Computed values

Formula, Symmetry, Theory, Formation energy from the elements [eV atom⁻¹]
monoclinic Ca4NiPd3Zn2, "C2, No. 5", HSE06, -0.62